[rVV10] C18H16N2O4 (space group P-1) (remark: doubtful): mean electron effective mass = 2.89 m_e
[DFT-r2SCAN] BiO4Y (space group I4_1/amd): mean electron effective mass = 0.29 m_e
[N12] Cd3Zn3S2Se4 (space group P3m1): mean electron effective mass = 0.11 m_e
[DFT-r2SCAN] Ba2H2Se (space group I4/mmm), -1.6% [100] uniaxial strain: mean electron effective mass = 0.50 m_e
[DFT-r2SCAN] Cu2NaS4V (space group P-42m), uniaxial [110] strain of +2.4%, laterally clamped: mean electron effective mass = 2.86 m_e
[PBEsol+D3(BJ)] Ag2CaSe2 (space group P-3m1): mean electron effective mass = 0.09 m_e
[GFN1-xTB (tight binding)] HfO8Ti3 (space group Immm), uniaxial [100] strain of +1.6%, laterally clamped (remark: doubtful): mean electron effective mass = 1.38 m_e
[TPSS] AlB4N5 (space group I-4), +1.5% [001] uniaxial strain: mean electron effective mass = 0.40 m_e
[DFT (LDA)] C8H10Se4 (space group P2_1): mean electron effective mass = 3.81 m_e
[DFT-r2SCAN] O10Sr4Zr3 (space group I4/mmm), +2% [100] uniaxial strain: mean electron effective mass = 0.55 m_e
[DFT (LDA)] alpha-AlH3, under 15 GPa: mean electron effective mass = 0.33 m_e
[DFT-r2SCAN] CdCs2MgP2 (space group P-4m2): mean electron effective mass = 0.29 m_e
[WC] MgO3Ti (space group P4mm) (remark: doubtful): mean electron effective mass = 0.97 m_e
[OFR2] Al2Ga3P4Sb (space group Imm2): mean electron effective mass = 0.19 m_e
[GLLB-SC] BCdH5 (space group C2/c), -1.5% (001) biaxial strain: mean electron effective mass = 0.64 m_e
[MVS] CaBi2ZrO6 (space group R3): mean electron effective mass = 0.88 m_e
[DFT-PBEsol] Ba3Bi4Sc2 (space group C2/m), -0.75% (100) biaxial strain (remark: doubtful: the gap is so narrow that the bands may be inverted): mean electron effective mass = 1.19 m_e
[DFT-HSE06] Cl6RbTa (space group R-3m): mean electron effective mass = 2.10 m_e
[DFT (LDA)] ZrPt2S6 (space group C2/m): mean electron effective mass = 0.86 m_e
[r2SCAN+D3(BJ)-ATM] C4H5N3O2 (space group P1), at 6 GPa (remark: doubtful): mean electron effective mass = 2.17 m_e
[DFT-r2SCAN] Al4SnSiTe2 (space group I-4) (remark: doubtful): mean electron effective mass = 0.36 m_e
[DFT (LDA)] Au3NaTe4Ti (space group P-43m): mean electron effective mass = 0.21 m_e
[DFT (LDA)] CaSnS2 (space group Fd-3m): mean electron effective mass = 0.31 m_e
[DFT-r2SCAN] CoCs2I6Li (space group P-3m1) (remark: doubtful): mean electron effective mass = 1.32 m_e
[LMBJ] C4H8N3O4P (space group P1), at 3 GPa (remark: doubtful): mean electron effective mass = 3.27 m_e
[DFT-r2SCAN] CoCsH6Hg (space group P312), under 3 GPa: mean electron effective mass = 1.05 m_e
[DFT (LDA)] 2H-MoTe2, +1.5% (11-20) biaxial strain (remark: doubtful): mean electron effective mass = 0.47 m_e
[DFT-PBEsol] GeO5Sr3 (space group P-43m): mean electron effective mass = 0.38 m_e
[DFT-PBEsol] Mg3S4SeSn2 (space group R3m): mean electron effective mass = 0.66 m_e
[DFT-r2SCAN] stannite Cu2CdSiTe4 (space group I-42m), -2.4% biaxial strain in the (110) plane: mean electron effective mass = 0.19 m_e
[DFT-r2SCAN] MnO6SrTe (space group P312): mean electron effective mass = 1.05 m_e
[mBJ] Al2BaO4 (space group P6_322), (0001)-plane biaxial strain: +2.4%, cell clamped out of plane: mean electron effective mass = 0.51 m_e